Formula	Symmetry	System	Theory	Remark	Result
FeCo6Ga5	Cmmm	(010) surface, 18.1 Å film	DFT-PBEsol	doubtful	net magnetization 0.5 Bohr magnetons per atom
hafnium titanium selenide HfTi2Se6	P-31c, #163	-	r2SCAN+D3(BJ)	-	cell volume per atom 23 Å^3/atom
nickel copper telluride NiCuTe	P4/nmm, #129	(0 0 1) face, d_slab = 5.8 Å	DFT-r2SCAN	-	work function 4.5 eV
Sr2AsBr	I4_1/amd, #141	-	DFT-HSE06	-	bulk elastic modulus 29 GPa